DFT results

1. GaN(10-10), starting from the clean surface, with 4.1 N per nm² each exchanged for 3 Br, reaction N(surface) + 3 HBr(g) → 3 Br(surface) + NH3(g), 0.99 nm² cell: RPBE//r2SCAN+rVV10 (remark: not checked against measurements; a rebuilt layer, which a real surface needn't reach) average reaction energy from zero to this coverage -2.49 eV, interval-averaged reaction energy (coverage from 3.0/nm² to the current coverage) -1.83 eV
2. O-substituted ZrN(100) (7.2 N per nm² replaced, starting from the bare surface), reaction N(surface) + H2O(g) + 1/2 H2(g) → O(surface) + NH3(g), 0.84 nm² cell: r2SCAN+rVV10 (remark: not checked against measurements) average reaction energy from zero to this coverage -0.14 eV, interval-averaged reaction energy (coverage from 4.8/nm² to the current coverage) 0.16 eV
3. α-quartz SiO2(10-10) with 7.6 vicinal silanols per nm², after replacing 2.3 OH per nm² by Cl, reaction OH(surface) + HCl(g) → Cl(surface) + H2O(g), 1.31 nm² cell: HSE06//r2SCAN+rVV10 (remark: not checked against measurements) average reaction energy from zero to this coverage 0.53 eV, interval-averaged reaction energy (coverage from 0.8/nm² to the current coverage) 0.51 eV
4. diamond(111), with one H on each top C atom, after replacing 4.6 H per nm² by Cl, reaction H(surface) + HCl(g) → Cl(surface) + H2(g), 0.88 nm² cell: HSE06//r2SCAN+rVV10 (remark: r2SCAN+rVV10 missed its lab check on metals) average reaction energy from zero to this coverage 0.95 eV, interval-averaged reaction energy (coverage from 1.1/nm² to the current coverage) 0.97 eV
5. initially clean Si(111)-(2×2) adatom–rest-atom surface after adsorption of 15.6 F atoms per nm², reaction F(g) → F(surface), 1.53 nm² cell: HSE06//r2SCAN+rVV10 (remark: r2SCAN+rVV10 missed its lab check on metals; a rebuilt layer, which a real surface needn't reach) average reaction energy from zero to this coverage -5.12 eV
6. initially bare Ge(100), with buckled dimers (p(2×2)), after adsorbing 6.3 HCl per nm², reaction HCl(g) → HCl(surface, split or whole), 1.28 nm² cell: rev-vdW-DF2//r2SCAN+rVV10 (remark: r2SCAN+rVV10 missed its lab check on metals; a rebuilt layer, which a real surface needn't reach) interval-averaged reaction energy (coverage from 4.7/nm² to the current coverage) -0.39 eV
7. β-Si3N4(0001) with 6.0 × 10¹⁴ F/cm² and 6.0 × 10¹⁴ NH/cm², after taking up 4.0 × 10¹⁴ HF/cm², reaction HF(g) → HF(surface, split or whole), 1.50 nm² cell: RPBE//r2SCAN+rVV10 (remark: not checked against measurements; a rebuilt layer, which a real surface needn't reach) interval-averaged reaction energy (coverage from 2.7/nm² to the current coverage) -0.97 eV
8. initially bare tetragonal SrTiO3(001), SrO-ended, after adsorbing 9.9 HBr per nm², reaction HBr(g) → HBr(surface, split or whole), 1.21 nm² cell: HSE06//r2SCAN+rVV10 (remark: not checked against measurements; a lower structure may exist; a rebuilt layer, which a real surface needn't reach) average reaction energy from zero to this coverage -1.70 eV, interval-averaged reaction energy (coverage from 7.4/nm² to the current coverage) -1.15 eV
9. Nb(110) slab, initially bare, with O surface coverage of 26.1 atoms per square nanometre, reaction O(g) → O(surface), 0.92 nm² cell: r2SCAN+rVV10 (remark: this method missed its lab check; a rebuilt layer, which a real surface needn't reach) average reaction energy from zero to this coverage -7.51 eV
10. CoSi2(111) (Si/Co/Si trilayer termination) + 8.2 Cl/nm² (adsorbed on the bare surface), reaction 1/2 Cl2(g) → Cl(surface), 1.10 nm² cell: rev-vdW-DF2//r2SCAN+rVV10 (remark: not checked against measurements) average reaction energy from zero to this coverage -2.09 eV, interval-averaged reaction energy (coverage from 3.6/nm² to the current coverage) -2.22 eV
11. Rh(111) slab, initially bare, with Cl surface coverage of 8.0 atoms per square nanometre, reaction Cl(g) → Cl(surface), 0.75 nm² cell: RPBE//r2SCAN+rVV10 (remark: r2SCAN+rVV10 missed its lab check; r2SCAN+rVV10's magnetism here may be an artefact) average reaction energy from zero to this coverage -2.50 eV
12. initially bare α-Al2O3(1-102), after adsorbing 6.6 HF per nm², reaction HF(g) → HF(surface, split or whole), 1.22 nm² cell: rev-vdW-DF2//r2SCAN+rVV10 (remark: not checked against measurements) average reaction energy from zero to this coverage -2.03 eV, interval-averaged reaction energy (coverage from 4.1/nm² to the current coverage) -1.90 eV
13. initially bare Ag(111), after adsorbing 27.8 O per nm², reaction 1/2 O2(g) → O(surface), 0.86 nm² cell: rev-vdW-DF2//r2SCAN+rVV10 (remark: r2SCAN+rVV10 missed its lab check; a rebuilt layer, which a real surface needn't reach; the slab may be too thin) average reaction energy from zero to this coverage -0.32 eV, interval-averaged reaction energy (coverage from 20.9/nm² to the current coverage) -0.13 eV
14. initially bare Mo(211), after adsorbing 12.4 Br per nm², reaction 1/2 Br2(g) → Br(surface), 0.97 nm² cell: RPBE//r2SCAN+rVV10 (remark: r2SCAN+rVV10 missed its lab check; a rebuilt layer, which a real surface needn't reach; r2SCAN+rVV10's magnetism here may be an artefact) average reaction energy from zero to this coverage -1.40 eV, interval-averaged reaction energy (coverage from 8.3/nm² to the current coverage) 0.01 eV
15. restructured bare (001) surface of monoclinic ZrO2 following exchange of 2.8 oxygen atoms per nm² for 2 Br apiece, reaction O(surface) + Br2(g) → 2 Br(surface) + 1/2 O2(g), 1.07 nm² cell: r2SCAN+rVV10 (remark: not checked against measurements; a rebuilt layer, which a real surface needn't reach) average reaction energy from zero to this coverage -0.54 eV
16. (111) surface of bixbyite Y2O3, initially bare, after O→S exchange of 9.3 per square nanometre, reaction O(surface) + 1/2 S2(g) → S(surface) + 1/2 O2(g), 1.94 nm² cell: rev-vdW-DF2//r2SCAN+rVV10 (remark: not checked against measurements; a rebuilt layer, which a real surface needn't reach) average reaction energy from zero to this coverage 1.90 eV
17. F-covered HfN(100) at a coverage of 29.4 F atoms/nm², starting from the clean surface, reaction 1/2 F2(g) → F(surface), 0.81 nm² cell: r2SCAN+rVV10 (remark: not checked against measurements; a rebuilt layer, which a real surface needn't reach; the slab may be too thin) average reaction energy from zero to this coverage -4.55 eV, interval-averaged reaction energy (coverage from 19.6/nm² to the current coverage) -3.94 eV
18. Ru(10-10) slab, initially bare, with N surface coverage of 13.1 atoms per square nanometre, reaction 1/2 N2(g) → N(surface), 0.92 nm² cell: rev-vdW-DF2//r2SCAN+rVV10 (remark: r2SCAN+rVV10 missed its lab check; a rebuilt layer, which a real surface needn't reach; r2SCAN+rVV10's magnetism here may be an artefact) average reaction energy from zero to this coverage -0.32 eV, interval-averaged reaction energy (coverage from 8.7/nm² to the current coverage) 0.28 eV
19. initially bare Ir(100), after adsorbing 10.2 O per nm², reaction H2O(g) → O(surface) + H2(g), 1.18 nm² cell: RPBE//r2SCAN+rVV10 (remark: r2SCAN+rVV10 missed its lab check; a rebuilt layer, which a real surface needn't reach) average reaction energy from zero to this coverage 1.00 eV
20. Br-covered GaAs(110) at a coverage of 11.8 Br atoms/nm², starting from the clean surface, reaction Br(g) → Br(surface), 1.35 nm² cell: r2SCAN+rVV10 (remark: this method missed its lab check on metals; a rebuilt layer, which a real surface needn't reach) average reaction energy from zero to this coverage -2.56 eV
21. initially bare Si0.5Ge0.5(100)-p(2×2) with buckled dimers after adsorption of 13.1 H per nm², reaction H(g) → H(surface), 1.23 nm² cell: r2SCAN+rVV10 (remark: this method missed its lab check on metals; a rebuilt layer, which a real surface needn't reach; one random arrangement of the alloy) average reaction energy from zero to this coverage -2.77 eV
22. restructured fluorinated hexagonal-La2O3(0001) slab with F, after exchanging 1.7 O per nm² for 2 F each, reaction O(surface) + F2(g) → 2 F(surface) + 1/2 O2(g), 1.20 nm² cell: rev-vdW-DF2//r2SCAN+rVV10 (remark: not checked against measurements) average reaction energy from zero to this coverage -4.86 eV
23. originally bare rutile-type SnO2(110) slab with 1.6 O nm⁻² removed and 2 F added in place of each, reaction O(surface) + 2 HF(g) → 2 F(surface) + H2O(g), 1.29 nm² cell: rev-vdW-DF2//r2SCAN+rVV10 (remark: not checked against measurements; sensitive to the slab's thickness) average reaction energy from zero to this coverage -1.84 eV, interval-averaged reaction energy (coverage from 0.8/nm² to the current coverage) -1.88 eV
24. Br-substituted hydroxylated MgO(111) (13.1 bridging OH/nm² before substitution, 3.3 OH/nm² replaced), reaction OH(surface) + HBr(g) → Br(surface) + H2O(g), 0.92 nm² cell: rev-vdW-DF2//r2SCAN+rVV10 (remark: not checked against measurements) average reaction energy from zero to this coverage -0.06 eV, interval-averaged reaction energy (coverage from 1.1/nm² to the current coverage) 0.09 eV